Q: What does DD-r²SCAN give for Sc_Hf–V_O in HZO (HfZrO4) [Pc, monoclinic] (at an O site coordinated by 2 Hf and 1 Zr (mean distance 2.11 Å), magnetic moment 1 μB in charge state -2 and 0 μB in charge state -3, metastable configuration in charge state -2) (remark: the pair isn't bound at some charges; the host also self-traps holes; such values missed their lab check)?
A: The vertical luminescence energy for valence-band hole capture, initial defect charge -3 is 4.67 eV.

Task: estimate the HISS result for Zn_Ga–H_i in β-gallium oxide (Ga sublattice position coordinated by 4 O atoms, mean separation 1.84 Å, total spin magnetization 1 μB (charge state +1), 0 μB (charge state 0)) (remark: such values missed their lab check).
Answer: vertical emission energy for radiative electron capture at charge state +1 2.67 eV

Task: estimate the HSE06 result for Y on Hf's site next to interstitial H in monoclinic HfO2 [P21/c] (net spin 0 μB at charge 0 and 1 μB at charge -1) (remark: one charge is never the lowest (negative U); the host also self-traps holes; such energies were too low in their lab check).
Answer: vertical luminescence energy for valence-band hole capture, initial defect charge -1 4.58 eV

Task: estimate the HSE06 result for Zn_Si–Cr_i in silicon (Si) (total magnetization (μB): 3 for q = +1, 4 for q = 0) (remark: such energies were too low in their lab check).
Answer: vertical emission energy for radiative electron capture at charge state +1 0.64 eV, vertical photoionisation energy for electron release from charge state 0 0.83 eV, vertical luminescence energy for valence-band hole capture, initial defect charge 0 0.31 eV and E_abs for hole photoemission to the valence band from q = +1 (vertical) 0.50 eV

Task: estimate the r2SCAN result for Be_C–O_C in cubic diamond (carbon) (total magnetization (μB): 1 for q = +1, 0 for q = 0) (remark: such energies were too low in their lab check).
Answer: vertical emission energy for radiative electron capture at charge state +1 4.02 eV and E_abs for hole photoemission to the valence band from q = +1 (vertical) 0.34 eV

Task: estimate the HSE06 result for As_Si–V_Si in 4H-silicon carbide (on two quasi-cubic Si lattice sites, total spin moment 2 μB in the -1 charge state and 1 μB in the -2 charge state) (remark: the spin is unsure; such energies were too low in their lab check).
Answer: vertical emission energy for radiative electron capture at charge state -1 0.49 eV, vertical photoionisation energy for electron release from charge state -2 1.17 eV, vertical luminescence energy for valence-band hole capture, initial defect charge -2 1.97 eV and E_abs for hole photoemission to the valence band from q = -1 (vertical) 2.65 eV